Computed values

bare Mo(110) versus AlN(0001), with NH2 on three in four of the top Al atoms and NH3 on the rest, initial uptake of bis(cyclopentadienyl)dihydridomolybdenum with no inhibitor, precursor at 10 Pa by transition-state theory on r²SCAN+rVV10 (no better than guessing on published processes) (remark: this method missed its lab check on sticking probabilities; first steps on ideal surfaces, not a film's selectivity; this approach missed its lab check on selectivity; uptake on Mo(110) may be too high) => lg of the substrate-to-substrate uptake rate ratio, Mo(110) divided by AlN, T = 150 °C 35.4, lg of the substrate-to-substrate uptake rate ratio, Mo(110) divided by AlN, T = 250 °C 29.5, lg of the substrate-to-substrate uptake rate ratio, Mo(110) divided by AlN, T = 350 °C 25.4